* ZrO2 (zirconia) (P42/nmc, No. 137), Si_Zr: DD-RSH-CAM (remark: this charge state isn't settled) Si off-site displacement, q = -2 0.76 Å
* α-quartz silica (P3221, No. 154), V_O-Al_Si associate, M_tot = 1 μ_B at q = 0, M_tot = 0 μ_B at q = -1: DD-r²SCAN (remark: one charge is never the lowest (negative U)) trap level Et − Ev (0/-) 5.45 eV, trap depth Ec − Et (0/-) 5.13 eV
* CH3OH(a) → CH2OH(a) + H(a) on the Ir(211) surface with a preadsorbed fluorine density of 12.8 atoms/nm², periodic surface cell of 1.09 square nanometres: harmonic transition-state theory on RPBE//rev-vdW-DF2 (remark: any barrier to entering the layer is left out) log10 of the reactive sticking coefficient at 300 °C, neglecting site blocking by the layer -3.2
* reaction Rh(acac)(cod)* → Rh(CH3C(O)CHC(CH2)O)(cod)* + H* on Rh(211) precovered with 5.6 Al per nm², 1.78 nm² cell, acac: acetylacetonate, cod: 1,5-cyclooctadiene: harmonic transition-state theory on optB88-vdW//rev-vdW-DF2 (remark: the same calculation in rev-vdW-DF2 missed its lab check on clean surfaces' barriers; may be too fast, as any rise to the separated fragments isn't counted) log10 of the reaction probability per gas-surface collision at 300 °C 0.0
* amorphous indium-gallium oxide (1:2 In:Ga), O atom (bonded to 1 In and 2 Ga at 1.87 to 2.18 Å), defect-free, melt-quenched sample 7: HSE06 on r²SCAN geometries (remark: such values missed their lab check; a learned potential made the glass) ¹⁷O quadrupole coupling constant (C_Q) 6.19 MHz
* the aqueous half-reaction [PtCl(OH)4(H2O)]⁻ + 2 H⁺ + 2 e⁻ ⇌ [PtCl(OH)2(H2O)]⁻ + 2 H2O: ωB97M-V/SMD//B3LYP-D4 with 12 explicit outer waters (remark: the method's mean absolute error on like measurements is 0.19 V) standard reduction potential vs. SHE 0.98 V
* 4H-silicon carbide, C_i-C_Si associate, 4H polytype, charge +1, spin 1/2, on the quasi-cubic site of Si, about Cs symmetry, nucleus: Si with 4 C at 1.86 to 1.89 Å, 2.6 Å from the atom with the most spin, mean of 2 alike: DFT-HSE06 (remark: the isotropic part lacks core polarization) isotropic HFCC of ²⁹Si -53.1 MHz, anisotropic ²⁹Si hyperfine constant b (A∥ = a + 2b) -2.92 MHz
* amorphous gallium-zinc oxide (1:5 Ga:Zn), O atom (bonded to 3 Zn at 1.91 to 1.96 Å), defect-free, melt-quenched sample 4: DFT-r2SCAN (remark: such values missed their lab check; a learned potential made the glass) ¹⁷O quadrupole coupling constant (C_Q) 3.76 MHz, asymmetry parameter of the nuclear quadrupole interaction 0.62
* Ga2O3 with an amorphous structure, O atom (bonded to 3 Ga; 3.89 Å from the defect) at an O vacancy (charge +2; the missing O was bonded to 4 Ga; nearest metals Ga at 2.1 Å, Ga at 2.2 Å, Ga at 2.3 Å, Ga at 2.5 Å and Ga at 3.4 Å): DFT-r2SCAN (remark: not checked against measurements; a learned potential made the glass; without the cell's charged background, about 0.2 eV higher per unit of positive charge; with the core hole its sign may differ) initial-state contribution to the O 1s binding energy shift from the average over O atoms in the defect-free film -0.05 eV, initial-state contribution to the O 1s binding energy shift, referenced to the same atom with no defect present 0.13 eV
* Pt diffusion along the coincidence interface of Cu(111) with bcc Ta(110), 14:10 surface cells in registry, relative rotation 10.2°, tantalum strained by 3.1% and -2.7%: DFT-r2SCAN (remark: this method missed its lab check; an idealized interface) relative energy of substitutional Pt, referenced to the most stable Pt state there 0.00 eV, energy of the Pt–vacancy complex on Cu sites above the most stable Pt configuration there 0.48 eV
* wurtzite Ga0.67Sc0.33N(0001) thin-film capacitor with its top and bottom Rh(111) electrodes shorted together, thickness 8 cation planes, cation-ordered alloy (zigzag chains of the less abundant cation), fcc-Rh strained in plane to the ferroelectric, atomically sharp interfaces, monodomain: r²SCAN+rVV10 (remark: this method missed its lab check; includes any change in the interface's bonding) change in electron Schottky barrier height on polarization reversal (P away from minus toward the electrode) -0.29 eV, effective charge-screening length l_eff -0.011 Å
* amorphous 2:3:1 indium-gallium-zinc oxide, Ga atom (neighbours O at 1.82, 1.86, 1.88 and 1.91 Å; nearest metal Zn at 2.98 Å; 2.56 Å from the defect) at interstitial H (charge +1; as a hydroxyl; nearest metals Ga at 2.4 Å, Ga at 2.5 Å, Ga at 2.6 Å, In at 2.8 Å and Zn at 2.8 Å): LAK ΔSCF on r²SCAN geometries (remark: not checked against measurements; a learned potential made the glass; without the cell's charged background, about 0.2 eV higher per unit of positive charge) Ga 2p core-level binding energy shift relative to the Ga average in the defect-free film 0.21 eV
* InMe3 adsorbed on bare TiC(100), coverage 0.82 per nm², intact: rev-vdW-DF2 (remark: at best metastable, as a reacted form is lower in r2SCAN+rVV10) shortest In_ads–C_surf bond distance 2.40 Å
* Mo2C (dimolybdenum carbide) (Pbcn, No. 60), ζ-Fe2N type, a < c < b, (010)[001] shear, other stresses relaxed: DFT-r2SCAN interatomic distance of the most elongated Mo-C neighbor pair at 17.5% applied shear strain 2.252 Å
* pristine Mo(110), C atom (in C14H20HfO; bonded to H and 2 C, and to 2 Mo of the surface; one of 3 alike) of reacted Hf(MeCp)2Me(OMe) (rearranged), surface coverage 0.65 nm⁻²: r²SCAN ΔSCF on r²SCAN+rVV10 geometries (remark: its lab check passed, but had no case like this; other products may be lower) BE(C 1s) relative to the Fermi edge with single-line experimental calibration 284.10 eV
* InGaZnO4 with an amorphous structure, O atom (neighbours Ga at 1.89 Å (which has 4 O), Zn at 1.93 Å (4 O), In at 2.02 Å (4 O); 3.0 Å from the defect) at an O vacancy with one H 4.1 Å away (charge 0; as H on metal; the missing O was bonded to 2 In, 1 Ga and 1 Zn; the metals nearest to the vacant site are In at 1.9 Å, In at 2.1 Å, Zn at 2.2 Å, Ga at 3.3 Å and Ga at 3.4 Å): HSE06 on r²SCAN geometries (remark: not checked against measurements; a learned potential made the glass; it may ionize in a larger cell; this form is never the stable one in HSE06) ¹⁷O isotropic hyperfine coupling constant -37.9 MHz, principal ¹⁷O hyperfine coupling constant of smallest magnitude -27.2 MHz, principal ¹⁷O hyperfine coupling constant of intermediate magnitude -27.6 MHz, ¹⁷O hyperfine principal value (largest in magnitude) -58.9 MHz
* chlorinated m-HfO2(-111) with 2.3 terminal Cl per nm² plus 6.9 bridging Cl per nm², C atom (bonded to 3 H and O) of intact adsorbed MeOH, surface coverage 0.76 nm⁻²: r²SCAN+rVV10 C–H bond length 1.09 Å, C–O bond length 1.44 Å, Δz above the uppermost heavy atom of the adsorbate-free surface 1.7 Å
* gaseous Si2HCl5, name: pentachlorodisilane: binary-encounter-Bethe (BEB) theory on G0W0 levels//ωB97X-D3(BJ) (remark: not checked against measurements) total electron impact ionisation cross-section at 12 eV 0.161 Å², total electron impact ionisation cross-section at 15 eV 2.57 Å², total electron impact ionisation cross-section at 20 eV 8.30 Å², total electron impact ionisation cross-section at 30 eV 16.0 Å², total electron impact ionisation cross-section at 50 eV 21.7 Å², total electron impact ionisation cross-section at 70 eV 22.6 Å²
* amorphous ZrF4 model, top Zr atom (originally bonded to 6 F) carrying 4 C2H5 (the surface has 4 F fewer), in-plane supercell area: 1.39 nm2: r²SCAN+rVV10 (remark: one site of one small amorphous model) Bader charge of the Zr atom 2.33 e, total ligand charge from Bader analysis -1.72 e, outward displacement of the Zr atom 0.71 Å, bond length from the Zr atom to its nearest bonded surface atom 2.13 Å, number of unbroken bonds between the Zr atom and the surface 2
* pristine W(110), surface W atom (bonded to 10 W, and to 3 C and N of the adsorbate; level with the adsorbate-free surface's top heavy atom) beside intact adsorbed benzotriazole, surface coverage 0.88 nm⁻²: RPBE ΔSCF on r²SCAN+rVV10 geometries (remark: its lab check passed, but had no case like this) BE(W 4f7/2) relative to the Fermi edge with single-line experimental calibration 31.35 eV, EB(W 4f7/2) − EB(substrate W 4f7/2) -0.04 eV
* c-indium oxide, Zr_In-Mg_In associate, lowest-energy configuration for each charge state: DFT-HSE06 (remark: not checked against measurements) lowest principal elastic dipole moment at charge 0 (positive sign: defect expands the lattice) -6.3 eV, intermediate principal elastic dipole component, charge 0 (sign convention: positive = expansive) -5.7 eV, largest principal value of the elastic dipole tensor in charge state 0 (positive for lattice expansion) -5.3 eV
* amorphous indium-gallium oxide (3:1 In:Ga), O atom (of a hydroxyl; neighbours In at 2.15 Å (which has 3 O), In at 2.20 Å (6 O); H at 1.028 Å; 1.03 Å from the defect) at interstitial H (charge -1; as a hydroxyl; nearest metals In at 2.6 Å, In at 2.6 Å, In at 2.9 Å, In at 3.2 Å and In at 3.5 Å): HSE06 ΔSCF on r²SCAN geometries (remark: a learned potential made the glass; metals trap two of the electrons, and in HSE06 such forms are almost never as stable as charge +1; without the cell's charged background, about 0.2 eV higher per unit of positive charge) O 1s core-level binding energy shift relative to the O average in the defect-free film 0.55 eV
* Cl-doped cubic ZnS (F-43m) with 3.12% of the S sites substituted (8.0×10²⁰ cm⁻³), periodically repeated neutral dopants, lattice constants fixed at the undoped r2SCAN values, no SOC: DFT-r2SCAN (remark: not checked against measurements) impurity potential seen by electrons 1.17 eV from EC at a crystal momentum transfer of 0.58 Å⁻¹ (rms matrix element × V_cell) 39 eV Å³
* hydroxylated (0001) surface of α-Al2O3 with a bridging OH density of 15.3 nm⁻², F atom (bonded to 2 Al of the surface) of reacted PF5 (split into F4HOP (with OH from the slab, with no bond to the surface) and F (on Al)), surface coverage 0.73 nm⁻²: r²SCAN ΔSCF on r²SCAN+rVV10 geometries (remark: not checked against measurements; other products may be lower) core-level F 1s binding-energy shift relative to F bonded to P in gaseous PF5, a mean over 5 such atoms -5.33 eV, initial-state contribution to the F 1s core-level shift relative to F bonded to P in gaseous PF5, a mean over 5 such atoms -3.56 eV, final-state effect on the F 1s BE shift, referenced to F bonded to P in the gas-phase PF5 molecule (average of 5 such atoms) -1.77 eV
* (2×2) phase of fcc-site O on Pt(111) at 1/4 ML coverage, C atom (in C9H9O3Ru; bonded to O and Ru, and to Pt of the surface; C-O 1.17 Å, C-Ru 2.18 Å, C-surface Pt 2.02 Å) of the adsorbed product of the step Ru(dmbd)(CO)3 → C9H9O3Ru* + H* (Ru(dmbd)(CO)3 dissociates at a C-H bond of one of the diene's methyls; dmbd = 2,3-dimethylbutadiene), surface coverage 0.94 nm⁻²: r²SCAN+rVV10 (remark: the program warned about the relaxation's electronic state; the product may have lower forms) Δz above the uppermost heavy atom of the adsorbate-free surface 1.0 Å
* gas-phase protolysis MoHCp(CO)3 + HCOOH → Mo(HCOO)Cp(CO)3 + H2: PW6B95-D3(BJ)//ωB97X-D3(BJ) (remark: the same calculation in ωB97M-V missed its lab check on transition metals' reaction enthalpies) heat of reaction ΔH at 298 K 13.1 kJ/mol
* C (carbon) (Fd-3m, No. 227), C_i-Be_C associate, charge -1, spin 1/2, about C1 symmetry, nucleus: C with 4 C at 1.49 to 1.56 Å, 2.17 Å from the atom with the most spin: r²SCAN on HSE06 geometries (remark: this charge is never the stable one) integrated spin magnetization in the atom's Voronoi volume 0.036 electrons
* bare tetragonal SrTiO3(001), TiO2-ended, ordered monolayer of the phosphonic acid C10H6F17O3P (R-PO(OH)2 → RPO3H* + H*, R = 1H,1H,2H,2H-perfluorodecyl, H* on a surface anion): r²SCAN+rVV10 on rev-vdW-DF2 geometries (remark: this kind of calculation missed its lab check) surface density that minimises the energy per adsorbed molecule (1.65, 2.2 and 3.3 compared) 1.65 molecules/nm²
* pristine Al(111), ordered monolayer of the alkyne C20H38 (R-C≡CH → RCC* + ½ H2, R = octadecyl), molecules packed at 4.84 per nm², 1 to a cell: rev-vdW-DF2 (remark: not checked against measurements) substrate work function before coating 4.32 eV
* zinc-blende cadmium telluride, Sn_Cd, lowest-energy configuration for each charge state: DFT-HSE06 (remark: not checked against measurements) formation energy relative to the unstrained crystal at -1.5% hydrostatic volume strain, charge +2, Fermi energy at the valence band edge 66 meV, formation energy relative to the unstrained crystal at +1.5% hydrostatic volume strain, charge +2, Fermi energy at the valence band edge -65 meV, change in defect formation energy at -2% biaxial strain in the (001) plane for charge state +2, with the Fermi level at the VBM 170 meV, change in defect formation energy at +2% biaxial strain in the (001) plane for charge state +2, with the Fermi level at the VBM 119 meV, ΔE^f (q = +2, EF = Ev, σ ∥ [110], ε = -1%) 94 meV, ΔE^f (q = +2, EF = Ev, σ ∥ [110], ε = +1%) 32 meV
* otherwise H-passivated Si(001)-(2 × 1) surface, reaction Ga(CH3)2* + H* → GaCH3* + CH4(g) (elimination from an adsorbed fragment; the group's CH3 leaves with the other site's H) at neighbouring atoms of two dimers in one row (Ge-Ga(CH3)2 and Ge-H), computational cell spanning 2.36 nm^2: RPBE//r²SCAN+rVV10 (remark: not checked against measurements) energy of reaction including desorption of the gaseous product -0.18 eV, reaction energy to the bound products, pre-desorption -0.11 eV, desorption energy E_des of the gaseous product -0.06 eV
* aqueous GaCl2(H2O)-OGa(OH)2(H2O) + HF reaction (Ga–O cleavage, Ga2O3 cluster model), pathway with the entering group first bound to the metal, at 1 M etchant with 3 more explicit waters: r²SCAN-D4/SMD//B3LYP-D4 (remark: this method missed its lab check; the metal has fewer neighbors than in many solids, so may react far more easily than its film; the metal may hold too few waters; ωB97M-V's barriers on metals are below measured ones; forms with a further bridge, which can be much lower, were left out) free energy of activation ΔG_act (25 °C, max. rise from reactants or any prior minimum) 24.9 kJ/mol, log10 of the reaction rate per bond in 1/s from the Eyring equation at 25 °C with 1 M etchant 8.4